DFT results

DFT (PBEsol) run on Sc3Zr2TiCo6 [#65], -2.4% (001) biaxial strain (remark: doubtful: two programs disagree under PBEsol) finished: net magnetic moment μ = 0.2 μB/atom
HSE06 hybrid DFT run on Tl2MnSnS4 [I-42m] finished: net magnetic moment μ = 0.0 μB/atom
HSE06 hybrid DFT run on TiCo2Al2 [#139], pressure: 6 GPa (remark: doubtful: it relaxed to a cell whose proportions differ from the given one's by over 8%) finished: net magnetic moment μ = 0.7 μB/atom
DFT (PBEsol) run on Fr2MnI2Cl4 [#139], +1% (001) biaxial strain, out-of-plane dimension fixed finished: net magnetic moment μ = 0.3 μB/atom
MN15-L run on VSeBr [#11], pressure: 4 GPa finished: net magnetic moment μ = 0.7 μB/atom
LDA+U run on BaIrSiO6 [#149] finished: net magnetic moment μ = 0.1 μB/atom
r2SCAN+SOC run on VIr2Ga [#225] finished: net magnetic moment μ = 0.5 μB/atom
r2SCAN meta-GGA run on LaEr2Al [P4/mmm] finished: net magnetic moment μ = 1.4 μB/atom
HSE06 hybrid DFT run on RbCrSe2 [#160] finished: net magnetic moment μ = 0.8 μB/atom
HISS run on Ni3AuSn2 [#191], same cell size and shape as Ni3InSn2 finished: net magnetic moment μ = 0.0 μB/atom
HSE06 hybrid DFT run on FeNi5 [Cmmm] finished: net magnetic moment μ = 1.2 μB/atom
r2SCAN+rVV10 run on CoCuZnAl [Cmm2] finished: net magnetic moment μ = 0.2 μB/atom
r2SCAN+rVV10 run on MnAu2Ga [#225], +2.4% [110] uniaxial strain finished: net magnetic moment μ = 1.0 μB/atom
PBEsol+SOC run on ZrCo2As2 [#139], same cell size and shape as ZrCo2P2 finished: net magnetic moment μ = 0.2 μB/atom
r2SCAN meta-GGA run on Cr5Pb [Cmmm], on the lattice of V5Pb (remark: doubtful) finished: net magnetic moment μ = 0.5 μB/atom
DFT (PBEsol) run on CoMn [Pm-3m] finished: net magnetic moment μ = 2.0 μB/atom